Simulation summary

r2SCAN meta-GGA run on initially clean TiN(100) with 16.8 F atoms added per nm², recoil ejection of F from the surface, fluorine at the very top of the slab, attached through 1 F–Ti bond, recoiling perpendicularly outward, 0 K, 0.71 nm² cell finished: pre-kick F-Ti surface-attachment bond length = 1.80 Å, Bader partial charge on the recoil fluorine atom before it is kicked = -0.63 e, average Bader charge on the bonded Ti neighbours prior to recoil = 2.02 e